First-principles data

Q: What does LDA give for ScY2AlO6 [#146] (in the unit cell of ScIn2AlO6)?
A: The hole mass (harmonic mean over directions) is 1.508 m_e.

Task: estimate the PBE result for Y4InN5 [#166].
Answer: hole mass (harmonic mean over directions) 0.459 m_e